DFT-PBE gives MgNb2O6 (space group Cmmm) a ΔE relative to the P-421m configuration of 33.34 meV/atom.